GGA-PBEsol run on α-aluminum(III) oxide, hydrogen at an interstitial site (H_i), q = +1 finished: interatomic distance r_H–Al (2nd nearest Al) = 2.12 Å, radial H–Al force constant kr (2nd closest neighbouring Al atom) = 3.6 eV/Å², H–O distance (3rd nearest O atom) = 2.17 Å, H–O bond-stretching force constant k (3rd closest O atom) = -0.6 eV/Å², 4th shortest H–O interatomic distance = 2.28 Å, H–O stretching force constant for the 4th nearest O atom = -0.6 eV/Å²